Compound	Symmetry	System	expt.	Theory	Result
Hf$_3$ZrO$_8$	I$\bar{4}$2m	-	-	HSE06	calculated direct gap E$_g$^dir 6.19 eV
Ruddlesden–Popper Sr3V2O7	I4/mmm	-	-	r2SCAN+U with the gap of HSE06, with independent particles	extinction coefficient κ of the film at a wavelength of 248 nm 1.22; 248 nm refractive index (RI) of the film 2.36
Sc4Co3Ru	P4/mmm	-	-	Meep, on r2SCAN	wire-grid polarisation extinction ratio for 193 nm light 11.9 dB; wire-grid transmittance T at λ = 193 nm 29 %
Hf4GaC2	Cmcm	(130) surface	-	r²SCAN	electron work function 3.93 eV
Mn5Ni8Sn3	R-3m	-	-	r²SCAN	K$_0$ 150 GPa
Hg$_2$CdTe$_2$S	Cmc2$_1$	-	-	r2SCAN+rVV10	ΔH$_f$ -0.31 eV/atom
SrZn$_2$O$_3$	Cmc2$_1$	-	-	PBE0, of the electrons alone, at long wavelengths	n$_{max}$ − n$_{min}$ 0.018; refractive index 1.854
BiTa$_3$O$_9$	Pnma	-	-	HSE06	calculated direct gap E$_g$^dir 4.15 eV
VO	Pmmn	-	VO (face-centred cubic, Fm-3m): formation enthalpy = -431.8 kJ/mol (298 K)	r²SCAN	ΔH$_f$ -2.23 eV/atom
PrMo$_2$Si$_2$C	P4/mmm	-	-	r2SCAN+rVV10	modulus of rigidity 105 GPa; Young's modulus 265 GPa
Th5Sc3	Cmmm	spin-orbit: if heavy	-	the Boltzmann equation for a metal (on r2SCAN's electron-phonon coupling, with PBEsol's spin-orbit correction)	phonon-limited electrical resistivity at 300 K (r2SCAN, including any spin-orbit correction) 96.28 μΩ cm; ρ$_{ph}$(300 K) along the best-conducting direction (r2SCAN, SOC-corrected where applicable) 87.10 μΩ cm; resistivity anisotropy ρ$_{max}$/ρ$_{min}$ (r2SCAN, with any spin-orbit correction) 1.34; r2SCAN electron mean free path at 300 K, including any spin-orbit correction 2.0 nm; r2SCAN Drude scattering time τ of electrons at 300 K, including any SOC correction 5.4 fs; line resistivity at 8 nm linewidth and 300 K (square cross-section, r2SCAN with any spin-orbit coupling correction) 108.8 μΩ cm
pyrochlore Y$_2$Pt$_2$O$_7$	-	temperature: 300, grain: 20, mass of: Pt, mass: 54.9	-	Boltzmann equation in r2SCAN, with Pt's mass set to 54.9	κ$_l$,avg (T = 300 K, grain size 20 nm, BTE/r2SCAN, mass of one species altered) 4.08 W/m-K